wurtzite GaN with Zn on 2.08% of the cation sites and O on 2.08% of the anion sites, stress-free, one quasi-random Ga47ZnN47O cell, single domain by r²SCAN+rVV10 (remark: not checked against measurements) => C11 359 GPa, C12 136 GPa, C13 99 GPa, C33 398 GPa, C44 95 GPa
12.5 cat% Al-doped polar orthorhombic HfO₂ (Pca21) with charge-compensating vacancies on 3.12% of the oxygen sites and dopants sequentially filling neighboring cation layers perpendicular to the c axis, cell and ions relaxed to zero stress, Hf₂₈Al₄O₆₂ cell, single-domain state, 1 along the long axis, 3 along P measured from the fluorite phase by r2SCAN (remark: not checked against measurements) => C11 264 GPa, C22 379 GPa, C33 381 GPa, C23 125 GPa, C13 67 GPa, C12 107 GPa
polar orthorhombic (Pca21) HfO2 with Nb on 3.12% of the cation sites and N on 1.56% of the anion sites, stress-free, one quasi-random Hf31NbO63N cell, single domain, axis 1 the long one and 3 along the polarization as counted from fluorite by HSE06 (remark: not checked against measurements) => C11 373 GPa, C22 422 GPa, C33 418 GPa, C23 134 GPa, C13 105 GPa, C12 139 GPa
Ga and La co-doped wurtzite AlN (16.7% and 16.7% of cation sites, respectively), cell and ions relaxed to zero stress, one Al₃₂Ga₈La₈N₄₈ SQS cell, single ferroelectric domain by LDA (remark: not checked against measurements) => C11 273 GPa, C12 128 GPa, C13 105 GPa, C33 302 GPa, C44 73 GPa